| crystal | symmetry | case | method | result |
|---|---|---|---|---|
| Sr6Ca2As2Te5 | R-3m | neutral V_Te, Te-rich | r2SCAN+rVV10 | formation energy 4.66 eV |
| MgTa2O4 | Pnnm | - | DFT (r2SCAN) | heat of formation -2.72 eV/atom |
| Cs10LiBiCu4Nb4Te20 | C2 | - | hybrid DFT (HSE06) | theoretical smallest direct band-gap energy E_g,dir 0.75 eV; theoretical energy gap including spin-orbit interaction 0.67 eV |
| Sc4As3 | I-43d | - | DFT (r2SCAN) | rigidity modulus 48 GPa; Young's modulus 123 GPa |
| Ba5Mg18Ge13 | P-62m | - | DFT (r2SCAN) | mean atomic volume 23.3 Å³ per atom |
| Ni2Te | C2/m | - | DFT (r2SCAN) | ρ 7.67 g/cm³; cohesive energy 3.96 eV/atom; DOS at the Fermi level 0.741 per eV per atom |
| CaIrO3 | P21/m | - | DFT (r2SCAN) | heat of formation -1.85 eV/atom |
| Ba4AcIn2SnO10 | P4/mmm | - | DFT (r2SCAN) | theoretical electronic band gap 0.10 eV |